DFT results

formula & symmetry & system & method & direction-averaged lattice thermal conductivity at 300 K from the phonon BTE with a machine-learning interatomic potential [W m⁻¹ K⁻¹] & lattice thermal conductivity along the most conductive direction at 300 K from the Boltzmann transport equation with a machine-learned potential [W m⁻¹ K⁻¹] & lowest directional lattice thermal conductivity at 300 K from the Boltzmann transport equation with a machine-learning interatomic potential [W m⁻¹ K⁻¹] & max/min LTC anisotropy at 300 K (MLIP-BTE) & direction-averaged LTC in the isotopically pure limit at 300 K (MLP-based phonon BTE) [W m⁻¹ K⁻¹] & average fractional linewidth Γ/ω at T = 300 K from the phonon BTE with an ML potential [%] \\
\hline
BaNiO₃ (barium nickel trioxide) & P6₃/mmc & temperature: 300 & Boltzmann equation in PET-MAD, on a structure that the potential relaxed and DFT didn't & 18.04 & 47.41 & 3.35 & 14.14 & 19.16 & 1.27 \\
AlGe4As & P3m1 & temperature: 300 & Boltzmann equation in PET-MAD, on a structure that the potential relaxed and DFT didn't & 35.55 & 38.37 & 29.90 & 1.28 & 38.40 & 0.43 \\